Calculated properties

We ran RPBE on tantalum replacing iron at the pure screw (1/2)⟨111⟩ dislocation in Fe (Im-3m, No. 229) (Burgers vector 1/2⟨111⟩, line along ⟨111⟩, one defect per 7.4 Å of line) (remark: functionals differ widely in iron) and found that its Hirshfeld moment on the Ta atom in the bulk crystal is 0.57 μB.